DFT results

Mo((CH3)3CN)2Cl2 adsorbed on Mo(110) precovered with 6.8 N per nm², supercell area of 1.75 nm² by r2SCAN+rVV10//rev-vdW-DF2 (remark: the same calculation in rev-vdW-DF2 missed its lab check on clean surfaces; the surface itself rearranges; the layer rearranges into a higher form than its reference, and a lower one may exist; it may split as it lands) → Ead (negative = bound) -3.85 eV
TiI4 adsorbed on the amorphous SiO2 surface carrying 4.1 OH per square nanometre, molecularly adsorbed at 0.69 per nm² by RPBE-D3//r2SCAN+rVV10 (remark: the same calculation in r2SCAN+rVV10 missed its lab check; one small patch, and a learned potential made the glass; the surface is metastable, as it has a lower form) → energy of adsorption, negative when adsorption is favorable -0.54 eV
tBuNH2 adsorbed on hydroxylated α-Al2O3(0001), with 15.3 bridging OH per nm², coverage 0.73 per nm², intact by HSE06-D3//r2SCAN+rVV10 (remark: not checked against measurements) → energy of adsorption, negative when adsorption is favorable -0.69 eV
CH2 adsorbed on hydroxylated monoclinic HfO2(-111), with 2.3 terminal OH and 2.3 bridging OH per nm², coverage 0.76 per nm², intact by HSE06-D3//r2SCAN+rVV10 (remark: not checked against measurements; at best metastable, as a reacted form is lower in r2SCAN+rVV10; a bond of the surface opens) → energy of adsorption, negative when adsorption is favorable -2.83 eV
AlCl3 adsorbed on H-terminated Si(110), with one H on each top Si atom, molecularly adsorbed at 0.80 per nm² by RPA+rSE@PBEsol//r2SCAN+rVV10 (remark: not checked against measurements; counts from the monomer, though the vapour can be largely dimers) → energy of adsorption, negative when adsorption is favorable -0.65 eV